1. 6H-Ba4Ta2O9(10-10) slab [P6_3/m, no. 176], top layer 2 Ba (out of Ba2Ta2), then 2 O, O, O, 2 Ta (out of Ba2Ta2) and 2 O: DFT-r2SCAN out-of-plane displacement of outer barium atoms (positive away from the slab centre) -0.24 Å
2. ordered Ga0.25Al1.75O3(0001) slab [R-3, no. 148], top layer GaAl3, then 12 O: DFT-r2SCAN out-of-plane displacement of outer gallium atoms (positive away from the slab centre) -0.57 Å, out-of-plane displacement of outer aluminum atoms (positive away from the slab centre) -0.72 Å